Calculated properties

Task: estimate the r2SCAN+rVV10 result for initially bare Si(111), with adatoms and rest atoms (2×2), after adsorbing 15.6 F per nm² (1.53 nm² cell) (remark: a rebuilt layer, which a real surface needn't reach; from a provisional projection).
Answer: ⟨ICOHP⟩ of intact Si–Si back bonds, before modification, surface Si sites taking up 3 added F -4.28 eV and average back-bond ICOHP to Si after surface modification (unbroken bonds, surface Si with 3 added F) -6.13 eV

Task: estimate the r2SCAN+rVV10 result for the initially clean β-Si₃N₄(101̄0) surface after adsorption of 2.3 HBr molecules per nm² (1.32 nm² surface cell) (remark: a rebuilt layer, which a real surface needn't reach; from a provisional projection).
Answer: pre-modification mean ICOHP of the back bonds to Si that survive, at surface N that becomes bonded to 1 added H -10.63 eV and mean ICOHP of the intact N–Si back bonds after modification, for surface N bonded to 1 added H -8.63 eV